With PBE0-D3(BJ)/SMD//B3LYP-D4, we obtain for Si–Ge bond cleavage in Si(GeH<sub>3</sub>)<sub>2</sub>(OH)-GeH<sub>3</sub> (a cluster model of SiGe) by aqueous F⁻ in the presence of NH<sub>4</sub>⁺ (associative route in 1 M pre-associated etchant with 3 extra explicit solvent waters) (remark: this method missed its lab check; the vibrations don't confirm a saddle) a free energy of the Si–F bond-forming transition state TS1 relative to the isolated reactants at 25 °C of 51.1 kJ mol⁻¹. Calculations on the band of the N-C stretch of CH2 bonded to C and N (mixed with the N-C stretch of CH3 bonded to N; C-C stretch of CH3 bonded to C; the 2nd highest in wavenumber of 3 such; one mode per cell) at the reacting site before the step O-H* + O-Hf(NEtMe)3* → (O)2Hf(NEtMe)2* + HNEtMe (earlier: Hf(NEtMe)4 binds at O-H and loses NEtMe as HNEtMe) on amorphous SiO<sub>2</sub> surface carrying 4.1 × 10¹⁴ OH/cm² (simulation cell of 1.5 nm²) with r²SCAN+rVV10 (remark: not checked against measurements; one small patch, and a learned potential made the glass) yield an integrated IR absorption intensity per cell, polarised along the surface normal of 0.8 km/mol. Calculations on the Y-vacancy pair (YAl–VAl) in aluminium nitride (charge 0, spin 3/2, about Cs symmetry, nucleus: Al with 4 N at 1.87 to 1.88 Å, 1.88 Å from the atom with the most spin, mean of 2 alike) with DD-PBE0 on HSE06 geometries (remark: the isotropic part lacks core polarization) yield a ²⁷Al isotropic hyperfine coupling constant of -9.41 MHz and a ²⁷Al dipolar hyperfine coupling b (A<sub>∥</sub> = a<sub>iso</sub> + 2b) of 0.39 MHz. Calculations on the recoil ejection of O from the surface of bare anatase TiO2(101) (outward normal impulse on an outermost oxygen atom bound to the surface via 2 titanium neighbors, recoil energy 9.947 eV, one trajectory in a 1.16 nm² simulation cell at 0 K) with r²SCAN molecular dynamics yield a restoring force F acting on the recoiling O atom at 70.17 fs of 0.33 eV/Å. With r²SCAN+rVV10, we obtain for the band of the Si-O stretch of O bonded to Hf and Si (one mode per cell) at the reacting site after the step O-H* + SiCl4 → O-SiCl3* + HCl on hydroxylated monoclinic HfO2(-111), with 2.3 terminal OH and 2.3 bridging OH per nm² (1.3 nm² cell) (remark: not checked against measurements; the product may have lower forms) an integrated IR absorption intensity per cell, polarised along the surface normal of 72 km/mol. Calculations on an O atom (bonded to 1 In and 3 Zn at 1.92 to 2.16 Å) in amorphous oxide of In and Zn in the atomic ratio 1:3 (melt-quench model no. 6, without defects) with LAK on r²SCAN geometries (remark: such values missed their lab check; a learned potential made the glass; the sign means little, as η is near 1) yield a nuclear quadrupole coupling constant C_Q of ¹⁷O of -2.35 MHz. Calculations on an O atom (bonded to 2 In and 1 Ga; 2.80 Å from the defect) at an O vacancy with one H 4.1 Å away (charge -1; as H on metal; the missing O was bonded to 2 Ga and 1 Zn; the metals nearest to the vacant site are In at 2.0 Å, In at 2.1 Å, In at 2.4 Å, Ga at 2.8 Å and Ga at 3.5 Å) in InGaZnO<sub>4</sub> with an amorphous structure with HSE06 on r²SCAN geometries (remark: such values missed their lab check; a learned potential made the glass; it may ionize in a larger cell; metals trap two of the electrons, and in HSE06 such forms are almost never as stable as charge +1) yield a nuclear quadrupole coupling constant C_Q of ¹⁷O of 5.96 MHz. With PBEsol on r²SCAN+rVV10 geometries, we obtain for a free-standing (011) film of 8 cation layers cut from polar orthorhombic (Pca21) Hf0.5Zr0.5O2 (polar axis c, Hf and Zr in alternate planes, with 1 HF taken up on each face per 37 Å² cell) (remark: not checked against measurements; includes the effect of the field from its faces' net charge; the bare film is only metastable; it may have no barrier to the lower form; only metastable) a ΔE per adsorbed HF with respect to the clean film (negative when adsorption is favored) of -2.371 eV.